DFT results

Within LDA, a neutral vacant S site (Va_S) (site 4 of 5) in Mo4 S5 Se3 (P3m1) (36-atom supercell, elemental reference states) (remark: doubtful: it includes the strain energy of another functional's geometry) is found to have a formation enthalpy of 3.72 eV.

Within SevenNet-l3i5+D3(BJ) (machine-learned potential), tungsten vanadium molybdenum oxide (WV₂MoO₁₀) (P-4) (remark: doubtful: it relaxed to a cell whose proportions differ from the given one's by over 8%) is found to have a lowest zone-center optical phonon frequency (negative if imaginary) of 93.09 cm⁻¹.

Within PBE, the (001) surface of HAlO2 (Pa-3) (11.9 Å film) is found to have an ionisation energy of 6.96 eV.

a (010)-oriented Ge1 Si3 W2 surface (Amm2) (9.2 Å thin film) was studied in PBEsol (remark: doubtful: it includes the strain energy of another functional's geometry), where its surface energy per unit area equals 2.35 J m-2.

Within LDA, Sb at a substitutional site (Sb_Si) in Si-II (sublattice concentration 1/48) is found to have a substitutional energy of 0.70 eV.

An isolated sheet of 1T-SnSe₂ (P-3m1) (number of layers: 5) was studied in LDA, where its average electron effective mass equals 0.32 m_0.

Within r2SCAN, the (110) surface of PdSe2 (Pa-3) (4.5 Å film) (remark: doubtful: it includes the strain energy of another functional's geometry) is found to have a surface energy per unit area of 0.37 J m-2.

Within HSE06@PBE, a (0001) film of CdSnO3 (about 15 Å thick (on the ordered crystal's own axes), with Sr for the outermost Cd) is found to have a calculated energy gap of 3.23 eV.